With binary-encounter-Bethe (BEB) theory on Hartree-Fock orbitals with an ωB97M-V threshold, we obtain for gaseous Ru(CO)2(PMe3) (name: dicarbonyl(trimethylphosphine)ruthenium) (remark: not checked against measurements; Hartree-Fock's electronic state may differ from DFT's) an electron-impact ionization rate coefficient (Maxwellian electrons, kT = 2 eV) of 1.6e-15 m³/s, an electron-impact ionization rate coefficient (Maxwellian electrons, kT = 3 eV) of 8e-15 m³/s, an electron-impact ionization rate coefficient (Maxwellian electrons, kT = 5 eV) of 3.8e-14 m³/s and an electron-impact ionization rate coefficient (Maxwellian electrons, kT = 10 eV) of 1.7e-13 m³/s.
With binary-encounter-Bethe (BEB) theory on Hartree-Fock orbitals with an ωB97M-V threshold, we obtain for gaseous Ta(OEt)3 (name: triethoxotantalum) (remark: not checked against measurements; Hartree-Fock's electronic state may differ from DFT's) an electron-impact ionization rate coefficient (Maxwellian electrons, kT = 2 eV) of 2.7e-15 m³/s, an electron-impact ionization rate coefficient (Maxwellian electrons, kT = 3 eV) of 1.1e-14 m³/s, an electron-impact ionization rate coefficient (Maxwellian electrons, kT = 5 eV) of 4.5e-14 m³/s and an electron-impact ionization rate coefficient (Maxwellian electrons, kT = 10 eV) of 1.9e-13 m³/s.
With binary-encounter-Bethe (BEB) theory on Hartree-Fock orbitals with an ωB97M-V threshold, we obtain for gaseous VO(OMe)3 (name: trimethoxooxovanadium) (remark: not checked against measurements; Hartree-Fock's electronic state may differ from DFT's) an electron-impact ionization rate coefficient (Maxwellian electrons, kT = 2 eV) of 1.7e-16 m³/s, an electron-impact ionization rate coefficient (Maxwellian electrons, kT = 3 eV) of 1.7e-15 m³/s, an electron-impact ionization rate coefficient (Maxwellian electrons, kT = 5 eV) of 1.4e-14 m³/s and an electron-impact ionization rate coefficient (Maxwellian electrons, kT = 10 eV) of 9e-14 m³/s.
With binary-encounter-Bethe (BEB) theory on Hartree-Fock orbitals with an ωB97M-V threshold, we obtain for gaseous Mo(iPrCp)2H (name: hydridobis(isopropylcyclopentadienyl)molybdenum) (remark: not checked against measurements; Hartree-Fock's electronic state may differ from DFT's) an electron-impact ionization rate coefficient (Maxwellian electrons, kT = 2 eV) of 2.2e-15 m³/s, an electron-impact ionization rate coefficient (Maxwellian electrons, kT = 3 eV) of 1.2e-14 m³/s, an electron-impact ionization rate coefficient (Maxwellian electrons, kT = 5 eV) of 6.6e-14 m³/s and an electron-impact ionization rate coefficient (Maxwellian electrons, kT = 10 eV) of 3.1e-13 m³/s.
Calculations on gaseous TaCl4(NMe2) (name: tetrachloro(dimethylamido)tantalum) with binary-encounter-Bethe (BEB) theory on Hartree-Fock orbitals with an ωB97M-V threshold (remark: not checked against measurements; Hartree-Fock's electronic state may differ from DFT's) yield an electron-impact ionization rate coefficient (Maxwellian electrons, kT = 2 eV) of 3.6e-16 m³/s, an electron-impact ionization rate coefficient (Maxwellian electrons, kT = 3 eV) of 3.5e-15 m³/s, an electron-impact ionization rate coefficient (Maxwellian electrons, kT = 5 eV) of 2.6e-14 m³/s and an electron-impact ionization rate coefficient (Maxwellian electrons, kT = 10 eV) of 1.5e-13 m³/s.
Calculations on gaseous Rh(EtCp)(cod) (name: (1,5-cyclooctadiene)(ethylcyclopentadienyl)rhodium) with binary-encounter-Bethe (BEB) theory on Hartree-Fock orbitals with an ωB97M-V threshold (remark: not checked against measurements; Hartree-Fock's electronic state may differ from DFT's) yield an electron-impact ionization rate coefficient (Maxwellian electrons, kT = 2 eV) of 1.7e-15 m³/s, an electron-impact ionization rate coefficient (Maxwellian electrons, kT = 3 eV) of 1e-14 m³/s, an electron-impact ionization rate coefficient (Maxwellian electrons, kT = 5 eV) of 5.8e-14 m³/s and an electron-impact ionization rate coefficient (Maxwellian electrons, kT = 10 eV) of 2.8e-13 m³/s.
Calculations on gaseous CFI3 (name: fluorotriiodomethane) with binary-encounter-Bethe (BEB) theory on Hartree-Fock orbitals with an ωB97M-V threshold (remark: not checked against measurements) yield an electron-impact ionization rate coefficient (Maxwellian electrons, kT = 2 eV) of 7.9e-16 m³/s, an electron-impact ionization rate coefficient (Maxwellian electrons, kT = 3 eV) of 5.8e-15 m³/s, an electron-impact ionization rate coefficient (Maxwellian electrons, kT = 5 eV) of 3.3e-14 m³/s and an electron-impact ionization rate coefficient (Maxwellian electrons, kT = 10 eV) of 1.5e-13 m³/s.
Calculations on gaseous SiOCl2 (name: dichlorooxosilicon) with binary-encounter-Bethe (BEB) theory on Hartree-Fock orbitals with an ωB97M-V threshold (remark: not checked against measurements) yield an electron-impact ionization rate coefficient (Maxwellian electrons, kT = 2 eV) of 1.2e-16 m³/s, an electron-impact ionization rate coefficient (Maxwellian electrons, kT = 3 eV) of 1.3e-15 m³/s, an electron-impact ionization rate coefficient (Maxwellian electrons, kT = 5 eV) of 1e-14 m³/s and an electron-impact ionization rate coefficient (Maxwellian electrons, kT = 10 eV) of 6e-14 m³/s.
Calculations on gaseous ZnCpMe (name: (cyclopentadienyl)(methyl)zinc) with binary-encounter-Bethe (BEB) theory on Hartree-Fock orbitals with an ωB97M-V threshold (remark: not checked against measurements) yield an electron-impact ionization rate coefficient (Maxwellian electrons, kT = 2 eV) of 7.1e-16 m³/s, an electron-impact ionization rate coefficient (Maxwellian electrons, kT = 3 eV) of 4.5e-15 m³/s, an electron-impact ionization rate coefficient (Maxwellian electrons, kT = 5 eV) of 2.5e-14 m³/s and an electron-impact ionization rate coefficient (Maxwellian electrons, kT = 10 eV) of 1.2e-13 m³/s.
With binary-encounter-Bethe (BEB) theory on Hartree-Fock orbitals with an ωB97M-V threshold, we obtain for gaseous PdCp(allyl) (name: (allyl)(cyclopentadienyl)palladium) (remark: not checked against measurements; Hartree-Fock's electronic state may differ from DFT's) an electron-impact ionization rate coefficient (Maxwellian electrons, kT = 2 eV) of 1.4e-15 m³/s, an electron-impact ionization rate coefficient (Maxwellian electrons, kT = 3 eV) of 7.6e-15 m³/s, an electron-impact ionization rate coefficient (Maxwellian electrons, kT = 5 eV) of 3.8e-14 m³/s and an electron-impact ionization rate coefficient (Maxwellian electrons, kT = 10 eV) of 1.7e-13 m³/s.
With binary-encounter-Bethe (BEB) theory on Hartree-Fock orbitals with an ωB97M-V threshold, we obtain for gaseous AlBrI (name: bromoiodoaluminium) (remark: not checked against measurements) an electron-impact ionization rate coefficient (Maxwellian electrons, kT = 2 eV) of 6.9e-16 m³/s, an electron-impact ionization rate coefficient (Maxwellian electrons, kT = 3 eV) of 4.7e-15 m³/s, an electron-impact ionization rate coefficient (Maxwellian electrons, kT = 5 eV) of 2.6e-14 m³/s and an electron-impact ionization rate coefficient (Maxwellian electrons, kT = 10 eV) of 1.1e-13 m³/s.
With binary-encounter-Bethe (BEB) theory on Hartree-Fock orbitals with an ωB97M-V threshold, we obtain for gaseous Ru(allyl)I(CO)3 (name: (allyl)tricarbonyliodoruthenium) (remark: not checked against measurements; Hartree-Fock's electronic state may differ from DFT's) an electron-impact ionization rate coefficient (Maxwellian electrons, kT = 2 eV) of 1.4e-15 m³/s, an electron-impact ionization rate coefficient (Maxwellian electrons, kT = 3 eV) of 8.2e-15 m³/s, an electron-impact ionization rate coefficient (Maxwellian electrons, kT = 5 eV) of 4.1e-14 m³/s and an electron-impact ionization rate coefficient (Maxwellian electrons, kT = 10 eV) of 1.8e-13 m³/s.